DFT results

| Crystal | Symmetry | Theory | Remark | Heat of formation [eV atom⁻¹] |
|---|---|---|---|---|
| Cd1 Sn1 Te4 Zn2 | I-4, #82 | HSE | - | -0.40 |
| Ir1 Ru3 | P-6m2, #187 | DFT-LDA | - | -0.03 |
| RbNaTeBr4Cl2 | C2 | rSCAN | doubtful: it includes the strain energy of another functional's geometry | -1.25 |
| Ac1 La1 S2 Se2 Tl2 | P2/m, #10 | optB86b-vdW | doubtful: it includes the strain energy of another functional's geometry | -1.54 |
| Al1 Au2 Ba1 Ca1 | I-4m2, #119 | PET-OMAD-S (machine-learned potential) | - | -0.57 |
| Sr2LaNbO6 | Fm-3m | HSE | - | -3.04 |
| Nb4N4SO3 | P1 | r²SCAN | - | -1.62 |
| Cd5 Mg1 S4 Te2 | Cm, #8 | LAK | doubtful: it includes the strain energy of another functional's geometry | -0.89 |
| C1 Si3 | R-3m, #166 | rVV10 | doubtful: it includes the strain energy of another functional's geometry | 0.32 |
| Sn2GeS3Se3 | P3m1 | r2SCAN+D3(BJ) | - | -0.40 |
| Hf5 S6 Ti1 | P-62m, #189 | rev-vdW-DF2 | doubtful: it includes the strain energy of another functional's geometry | -1.75 |
| ZnLaYAl | F-43m | GGA-PBEsol | - | -0.34 |